L-antimony(III) oxyfluoride in Pnma, #62; HSE06@PBE; calculated widest gap in the density of states around EF: 4.211 eV; calculated ε(lowest unoccupied) − ε(highest occupied): 4.211 eV